Simulation summary

formula & space group & method & phonon free energy at 50 K [meV atom⁻¹] & phonon free energy at 100 K [meV atom⁻¹] & phonon free energy at 200 K [meV atom⁻¹] & phonon free energy at 298 K [meV atom⁻¹] & phonon free energy at 600 K [meV atom⁻¹] & phonon free energy at 1000 K [meV atom⁻¹] \\
\hline
monoclinic La2O2(O2) & C2/m, no. 12 & DFT (r2SCAN) & 52 & 50 & 38 & 18 & -85 & -278 \\
BaAg2Ge2 & I4/mmm & DFT (r2SCAN) & 18 & 11 & -18 & -58 & -227 & -511 \\